GaAl₂In₅N₈ (#8)
functional: HSE06
remark: doubtful: it includes the strain energy of another functional's geometry
mixing energy relative to In₅Al₃N₈ and In₅Ga₃N₈ in the Cm structure: 0.640 meV per atom